La4MgAl2 (space group #166) by DFT (r2SCAN) -> PDOS(E_F) of lanthanum 5d orbitals per eV per atom of La 1.28, PDOS(E_F) of lanthanum 4f orbitals per eV per atom of La 0.084, PDOS(E_F) of aluminum 3p orbitals per eV per atom of Al 0.40
ordered Ba0.25Sr0.25Ca0.5 (space group #99) by DFT (r2SCAN) -> Sr NQCC (absolute value) 10.0 MHz, frequency of the uppermost Sr NQR line 1.67 MHz
NaCl-type lutetium monosulfide by DFT (r2SCAN) -> mean imaginary part of the interband dielectric function from 800 to 2500 nm 2.3
Sc6Zn2ON (space group #225) by DFT (r2SCAN) -> PDOS(E_F) of scandium 3d orbitals per eV per atom of Sc 0.61, PDOS(E_F) of zinc 3d orbitals per eV per atom of Zn 0.015, PDOS(E_F) of oxygen 2p orbitals per eV per atom of O 0.010, PDOS(E_F) of nitrogen 2p orbitals per eV per atom of N 0.012